We ran DD-RSH-CAM on tetragonal AgAlSiSe4 in I-4, no. 82 and found that its calculated smallest direct gap is 3.653 eV.